Task: estimate the r2SCAN meta-GGA result for tetragonal Ti3FeCo2 [P4/mmm, #123].
Answer: net magnetization 0.30 Bohr magnetons per atom

Task: estimate the r2SCAN meta-GGA result for hexagonal BaSr6Ca6 [P6/mmm, #191].
Answer: net magnetization 0.00 Bohr magnetons per atom

Task: estimate the r2SCAN meta-GGA result for tetragonal TaFe2Pt9 [P4/mmm, #123].
Answer: net magnetization 0.00 Bohr magnetons per atom

Q: What does r²SCAN+rVV10 give for monoclinic Na3Y2PuSe6 [C2/m, #12]?
A: The net magnetization is 0.00 Bohr magnetons per atom.

Q: What does r2SCAN meta-GGA give for Zr4V2In3C3 [C2/c]?
A: The net magnetization is 0.00 Bohr magnetons per atom.

Q: What does r²SCAN+U give for orthorhombic Ni3MoO4(TeO3)2 [P2_12_12_1, #19]?
A: The net magnetization is 0.00 Bohr magnetons per atom.

Q: What does r2SCAN meta-GGA give for cubic YFe4In [F-43m, #216]?
A: The net magnetization is 1.66 Bohr magnetons per atom.

Task: estimate the r2SCAN meta-GGA result for orthorhombic CsPuTeO6 [Imma, #74].
Answer: net magnetization 0.00 Bohr magnetons per atom

Task: estimate the r²SCAN+U result for monoclinic Ca2CoTiO6 [P2_1/c, #14].
Answer: net magnetization 0.00 Bohr magnetons per atom

Task: estimate the r2SCAN meta-GGA result for monoclinic Ba5Nb5O14 [P2/m, #10].
Answer: net magnetization 0.02 Bohr magnetons per atom

Q: What does r²SCAN+U give for orthorhombic Cs2CeBr5 [Pnma, #62]?
A: The net magnetization is 0.12 Bohr magnetons per atom.

Q: What does r2SCAN meta-GGA give for orthorhombic FeRhPt14 [Amm2, #38]?
A: The net magnetization is 0.59 Bohr magnetons per atom.